Q: What does SevenNet-l3i5 (machine-learned potential) give for face-centered cubic Li (+3.6% biaxial strain in the (110) plane)?
A: The energy relative to the unstrained cell is 3.547 meV/atom and the mean in-plane stress, positive in tension is 0.798 GPa.

Q: What does SevenNet-0 (machine-learned potential) give for NiSi3P4 (I-42m) (+1% biaxial strain in the (001) plane)?
A: The energy relative to the unstrained cell is 0.654 meV/atom and the mean in-plane stress, positive in tension is 0.607 GPa.

Q: What does DFT-PBE give for 2H-SiC (P6_3mc, no. 186) (-1% biaxial strain in the (10-10) plane)?
A: The energy relative to the unstrained cell is 4.067 meV/atom and the mean in-plane stress, positive in tension is -5.574 GPa.

Task: estimate the DFT-PBEsol result for α-GeTe (R3m) (+1.5% biaxial strain in the (0001) plane, other dimensions held).
Answer: energy relative to the unstrained cell 4.453 meV/atom and mean in-plane stress, positive in tension 1.742 GPa

Q: What does DFT-PBE give for rocksalt BaS (+2.4% biaxial strain in the (001) plane)?
A: The energy relative to the unstrained cell is 10.53 meV/atom and the mean in-plane stress, positive in tension is 2.052 GPa.

Task: estimate the DFT-r2SCAN result for ordered Ga0.5Al0.5P (P3m1, no. 156) (+2% biaxial strain in the (0001) plane, other dimensions held).
Answer: energy relative to the unstrained cell 11.04 meV/atom and mean in-plane stress, positive in tension 4.150 GPa

Q: What does MEAM (force field) give for rocksalt TiN (Fm-3m, no. 225) (+1% uniaxial strain along [111])?
A: The energy relative to the unstrained cell is 1.359 meV/atom and the uniaxial stress, positive in tension is 4.561 GPa.

Q: What does PBE+D3(BJ) give for β-Sn (+1.6% biaxial strain in the (001) plane) (remark: doubtful)?
A: The energy relative to the unstrained cell is 3.249 meV/atom.

Task: estimate the optB86b-vdW+U result for BeZnSeTe (P3m1, no. 156) (-0.5% biaxial strain in the (0001) plane).
Answer: energy relative to the unstrained cell 0.468 meV/atom and mean in-plane stress, positive in tension -0.674 GPa

Task: estimate the Vashishta (force field) result for β-cristobalite SiO2 (I-42d, no. 122) (+2% uniaxial strain along [001], other dimensions held).
Answer: energy relative to the unstrained cell 1.090 meV/atom and uniaxial stress, positive in tension 1.195 GPa

Q: What does PET-OMAD-S (machine-learned potential) give for rocksalt CaTe (Fm-3m, no. 225) (-3% biaxial strain in the (111) plane, other dimensions held)?
A: The energy relative to the unstrained cell is 16.75 meV/atom and the mean in-plane stress, positive in tension is -3.012 GPa.

Task: estimate the DFT-PBE result for tetragonal PbTiO3 (P4mm, no. 99) (-1% biaxial strain in the (001) plane) (remark: doubtful: it relaxed to a cell whose proportions differ from the given one's by over 8%).
Answer: energy relative to the unstrained cell 1.405 meV/atom and mean in-plane stress, positive in tension -1.647 GPa

Q: What does PET-MAD-S 1.6 (machine-learned potential) give for NaNO2 (Imm2, no. 44) (+2.25% shear strain between [010] and [100])?
A: The energy relative to the unstrained cell is 0.350 meV/atom and the shear stress is 0.274 GPa.

Q: What does PET-OMAD-S (machine-learned potential) give for Ga (Cmce, no. 64) (+1% uniaxial strain along [100], other dimensions held)?
A: The energy relative to the unstrained cell is 0.488 meV/atom and the uniaxial stress, positive in tension is 0.791 GPa.

Q: What does DFT-PBEsol give for Sc2InN3 (I4/mmm) (+0.75% biaxial strain in the (001) plane)?
A: The energy relative to the unstrained cell is 1.461 meV/atom and the mean in-plane stress, positive in tension is 2.811 GPa.

Q: What does DFT-r2SCAN give for wurtzite SiGe (P63mc) (+3.6% biaxial strain in the (0001) plane, other dimensions held)?
A: The energy relative to the unstrained cell is 34.78 meV/atom and the mean in-plane stress, positive in tension is 6.839 GPa.

Task: estimate the PET-OMAD-S+D3(BJ) (machine-learned potential) result for Ga2AlNAs2 (I-4m2, no. 119) (+2% biaxial strain in the (001) plane).
Answer: energy relative to the unstrained cell 5.688 meV/atom and mean in-plane stress, positive in tension 2.673 GPa

Q: What does DFT (LDA) give for rocksalt MgSe (Fm-3m, no. 225) (+5.4% shear strain between [110] and [001])?
A: The energy relative to the unstrained cell is 8.167 meV/atom and the shear stress is 2.473 GPa.

Q: What does PET-OMat-S (machine-learned potential) give for rutile-type OsO2 (-1.5% biaxial strain in the (110) plane)?
A: The energy relative to the unstrained cell is 10.77 meV/atom and the mean in-plane stress, positive in tension is -10.70 GPa.

Q: What does PBE+D3 give for ordered Ge0.5Si0.5C (P-6m2, no. 187) (+0.75% shear strain between [11-20] and [0001])?
A: The energy relative to the unstrained cell is 0.013 meV/atom and the shear stress is 0.039 GPa.

Q: What does DFT-PBE give for zincblende GaSb (+1% biaxial strain in the (001) plane)?
A: The energy relative to the unstrained cell is 1.376 meV/atom and the mean in-plane stress, positive in tension is 0.732 GPa.

Q: What does PET-OMAD-S (machine-learned potential) give for SrZn2Sb2 (P-3m1, no. 164) (+3% biaxial strain in the (0001) plane)?
A: The energy relative to the unstrained cell is 11.86 meV/atom and the mean in-plane stress, positive in tension is 2.225 GPa.

Task: estimate the GFN1-xTB (tight binding) result for Ge2Si (I41/amd) (+2% biaxial strain in the (001) plane).
Answer: energy relative to the unstrained cell 6.173 meV/atom and mean in-plane stress, positive in tension 2.046 GPa

Task: estimate the DFT-PBE result for SrAlSiH (P3m1) (-1.5% biaxial strain in the (0001) plane).
Answer: energy relative to the unstrained cell 4.703 meV/atom and mean in-plane stress, positive in tension -2.675 GPa